First-principles data

Compound & Case & Theory & Remark & Result \\
\hline
the reaction Si3H8* → SiH3SiH2SiH2* + H* on Si-terminated tetragonal WSi2(112) & - & rev-vdW-DF2 & this method missed its lab check & activation barrier from the adsorbed reactant 0.26 eV; energy of the transition state relative to the gas-phase reactant -0.28 eV \\
SiFN(CH3)2* → N(CH3)2* + SiF* on Ni/Si-terminated NiSi(111) & - & rev-vdW-DF2 & this method missed its lab check; the surface itself rearranges & activation barrier from the adsorbed reactant 0.57 eV \\
splitting of an adsorbed O2 molecule into 2 O adatoms on O-precovered Rh(111), initial O coverage 11.9 nm⁻² & in-plane cell area 1.01 nm² & RPBE//rev-vdW-DF2 & the reactant is unbound in this method, so this means little & activation barrier from the adsorbed reactant 0.45 eV \\
the reaction SiH3F* → SiH3* + F* on Ir(211) & - & RPBE//rev-vdW-DF2 & the path may rise further; it probably has a faster way to split; only an estimate, as no saddle converged; a reactant or product has no intact minimum; further bonds break past the saddle; the reactant is unbound in this method, so this means little & activation barrier from the adsorbed reactant 0.27 eV \\
CH3CH(CH3)O ligand loss from Al(CH3CH(CH3)O)Cl* to give AlCl* and CH3CH(CH3)O* on the Al-terminated γ-TiAl(110) surface & - & optB88-vdW//rev-vdW-DF2 & the same calculation in rev-vdW-DF2 missed its lab check & activation barrier from the adsorbed reactant 0.63 eV \\
surface reaction MoF(ads) → Mo(ads) + F(ads) on Mo(110) & - & RPBE//rev-vdW-DF2 & - & activation barrier from the adsorbed reactant 0.72 eV \\
surface reaction C2H6(a) → C2H5(a) + H(a) on the Si termination of TiSi(210) (unit cell axes b < c < a) & - & RPBE//rev-vdW-DF2 & the reactant is unbound in this method, so this means little & activation barrier from the adsorbed reactant 1.34 eV \\
the reaction CH2CH* → CH2C* + H* on Al-terminated Al3Ta(110) & - & rev-vdW-DF2 & this method missed its lab check & activation barrier from the adsorbed reactant 0.75 eV \\